{"compound": "amorphous Ga2O3", "system": "Ga atom (neighbours O at 1.87, 2.00, 2.05 and 2.06 Å; H at 1.52 Å; nearest metal Ga at 3.03 Å; 1.52 Å from the defect) at an O vacancy with one H 2.5 Å away (charge -1; as H on metal; the missing O was bonded to 3 Ga; the metals nearest to the vacant site are Ga at 1.1 Å, Ga at 1.6 Å, Ga at 2.5 Å, Ga at 3.1 Å and Ga at 3.4 Å)", "method": "HSE06 on r2SCAN geometries", "remark": "such values missed their lab check; a learned potential made the glass; metals trap two of the electrons", "⁷¹Ga quadrupole coupling C_Q (eQV_zz/h) [MHz]": -40.3, "η_Q": 0.30}
{"compound": "amorphous In-Ga-Zn oxide (In:Ga:Zn = 1:2:1)", "system": "Ga atom (bonded to 4 O; 3.26 Å from the defect) at an O vacancy (charge 0; the missing O was bonded to 1 In and 2 Ga; nearest metals Ga at 1.6 Å, Ga at 1.6 Å, In at 2.9 Å, Ga at 3.1 Å and Zn at 3.1 Å)", "method": "LAK on r2SCAN geometries", "remark": "such values missed their lab check; a learned potential made the glass", "⁷¹Ga quadrupole coupling C_Q (eQV_zz/h) [MHz]": 16.9}
{"compound": "amorphous oxide of In and Ga in the atomic ratio 1:2", "system": "Ga atom (bonded to 4 O; 3.25 Å from the defect) at an O vacancy (charge +2; the missing O was bonded to 2 In and 2 Ga; nearest metals Ga at 2.3 Å, In at 2.4 Å, Ga at 2.4 Å, In at 2.4 Å and Ga at 3.3 Å)", "method": "LAK on r2SCAN geometries", "remark": "such values missed their lab check; a learned potential made the glass; the sign means little, as η is near 1", "⁷¹Ga quadrupole coupling C_Q (eQV_zz/h) [MHz]": 24.0}
{"compound": "amorphous 1:4:1 indium-gallium-zinc oxide", "system": "Ga atom (bonded to 5 O; to 4 O without the defect; 3.71 Å from the defect) at an O vacancy holding one H (charge -1; as H on metal; the missing O was bonded to 2 Ga; nearest metals Ga at 1.9 Å, Ga at 2.3 Å, Zn at 2.6 Å, Ga at 2.9 Å and Zn at 3.0 Å)", "method": "r²SCAN", "remark": "such values missed their lab check; a learned potential made the glass; metals trap two of the electrons, and in HSE06 such forms are almost never as stable as charge +1", "⁷¹Ga quadrupole coupling C_Q (eQV_zz/h) [MHz]": 14.9, "η_Q": 0.83}
{"compound": "amorphous Ga-Zn oxide (Ga:Zn = 2:1)", "system": "Ga atom (bonded to 4 O; 3.22 Å from the defect) at an O vacancy holding two H (charge 0; as two H on metals; the missing O was bonded to 3 Ga; nearest metals Ga at 1.8 Å, Ga at 2.1 Å, Ga at 2.2 Å, Zn at 3.4 Å and Ga at 3.5 Å)", "method": "LAK on r2SCAN geometries", "remark": "such values missed their lab check; a learned potential made the glass", "⁷¹Ga quadrupole coupling C_Q (eQV_zz/h) [MHz]": -12.3}
{"compound": "amorphous oxide of In and Ga in the atomic ratio 1:5", "system": "Ga atom (neighbours O at 1.85, 1.86 and 1.87 Å; H at 1.55 Å; nearest metal Ga at 3.04 Å; 1.55 Å from the defect) at an O vacancy holding one H (charge +1; as H on metal; the missing O was bonded to 3 Ga; nearest metals Ga at 1.9 Å, Ga at 2.1 Å, Ga at 2.4 Å, Ga at 3.4 Å and Ga at 3.6 Å)", "method": "HSE06 on r2SCAN geometries", "remark": "such values missed their lab check; a learned potential made the glass; includes a lasting rearrangement of the glass", "⁷¹Ga quadrupole coupling C_Q (eQV_zz/h) [MHz]": -25.3, "η_Q": 0.78}
{"compound": "a-InGaZnO₄", "system": "Ga atom (bonded to 5 O; 3.47 Å from the defect) at interstitial H (charge -1; as H on metal; nearest metals Zn at 1.6 Å, In at 1.9 Å, Zn at 2.5 Å, Ga at 3.5 Å and Ga at 3.5 Å)", "method": "r²SCAN", "remark": "such values missed their lab check; a learned potential made the glass; usually not the lowest form at this charge", "⁷¹Ga quadrupole coupling C_Q (eQV_zz/h) [MHz]": 19.2, "η_Q": 0.23}
{"compound": "amorphous oxide of Ga and Zn in the atomic ratio 1:1", "system": "Ga atom (bonded to 4 O; to 5 O without the defect; 2.40 Å from the defect) at an O vacancy (charge 0; the missing O was bonded to 3 Ga; nearest metals Ga at 1.6 Å, Ga at 1.7 Å, Ga at 2.4 Å, Zn at 3.0 Å and Zn at 3.4 Å)", "method": "HSE06 on r2SCAN geometries", "remark": "such values missed their lab check; a learned potential made the glass", "⁷¹Ga quadrupole coupling C_Q (eQV_zz/h) [MHz]": 40.2}